First-principles data

With WC, we obtain for rhombohedral BaCaBiBr (No. 166) (-1.5% uniaxial strain along [1-100]) a hole eff. mass (directional harmonic avg.) of 1.211 m_0.

With r2SCAN meta-GGA, we obtain for triclinic ordered AgZnAl0.5Ga0.5Se3 (No. 1) a hole eff. mass (directional harmonic avg.) of 0.896 m_0, a VRH shear modulus G of 21.82 GPa, a VRH-averaged elastic modulus E of 58.37 GPa, a Poisson's ratio ν_H in the Hill approximation of 0.338 and a longitudinal sound velocity v_l (polycrystalline) of 4.113 km/s.

Calculations on tetragonal ordered K0.5Na0.5TlCl4 (No. 82) (-3% uniaxial strain along [100]) with PBEsol+D3(BJ) (remark: doubtful) yield a hole eff. mass (directional harmonic avg.) of 1.905 m_0.

With DFT (PBEsol), we obtain for orthorhombic Cu2SiS2Te (No. 44) a hole eff. mass (directional harmonic avg.) of 0.289 m_0, a VRH shear modulus G of 33.63 GPa, a VRH-averaged elastic modulus E of 88.43 GPa, a Poisson's ratio ν_H in the Hill approximation of 0.315 and a longitudinal sound velocity v_l (polycrystalline) of 5.057 km/s.

Calculations on orthorhombic PbSnS2 (No. 38) with rSCAN yield a hole eff. mass (directional harmonic avg.) of 0.216 m_0.

With HSE06+D3, we obtain for TeO2 (Ima2) (remark: doubtful) a hole eff. mass (directional harmonic avg.) of 1.897 m_0.

With r2SCAN meta-GGA, we obtain for tetragonal Ba2GaNbO6 (No. 123) (-2.4% uniaxial strain along [100], other dimensions held) (remark: doubtful) a hole eff. mass (directional harmonic avg.) of 1.488 m_0.

Calculations on tetragonal ordered Sr0.75Ca0.25S (No. 123) with DFT-LDA yield a hole eff. mass (directional harmonic avg.) of 0.469 m_0.